compound & space group & theory & result \\
\hline
triclinic Ti8GeSi7 & No. 2 & r²SCAN & Bader partial charge averaged over Ti sites 1.26 e; Bader partial charge averaged over Ge sites -1.29 e; Bader partial charge averaged over Si sites -1.25 e \\
tetragonal CoFeAlO4 & No. 76 & r2SCAN+U & CBM effective mass 17.00 mₑ \\
cubic Fr2KScF6 & No. 225 & r2SCAN shifted to the HSE06 gap with spin–orbit coupling & n(0) 1.54; ion-clamped dielectric constant 2.38; real part of the complex refractive index at 589 nm 1.55; reciprocal dispersive power 78; energy at which direct absorption first reaches 1 per micrometre 8.51 eV; theoretical absorption onset relative to the band gap 0.05 eV \\
Sr2Sn3O8 & C2/m & r2SCAN shifted to the HSE06 gap & refractive index at 589 nm nearly normal to the bc plane 1.82; refractive index (589 nm, 9° from c) 1.85; refractive index for 589 nm light polarised parallel to the b-axis 1.86 \\
BaVS3 & Cmc21 & r²SCAN & Bader partial charge averaged over Ba sites 1.56 e; Bader partial charge averaged over V sites 1.56 e; Bader partial charge averaged over S sites -1.04 e \\
tetragonal Sc2RhPt & No. 123 & r²SCAN & real relative permittivity (n² − k²) at 633 nm -7.7; imaginary part of the dielectric constant at a wavelength of 633 nm 9.0 \\
tetragonal Fe3Co4Al & No. 123 & r²SCAN & G 122 GPa; Young's modulus of elasticity 304 GPa; Poisson's coefficient ν 0.25; mass per unit volume 7.81 g/cc; bulk modulus −V(∂P/∂V) 203 GPa; A_U 0.47 \\
hexagonal LuIrSn & No. 189 & r²SCAN & Lu 5d partial density of states at the Fermi level per eV per Lu atom 0.56; Lu 4f partial density of states at the Fermi level per eV per Lu atom 0.005; Ir 5d partial density of states at the Fermi level per eV per Ir atom 0.48; Sn 5s partial density of states at the Fermi level per eV per Sn atom 0.016; Sn 5p partial density of states at the Fermi level per eV per Sn atom 0.48 \\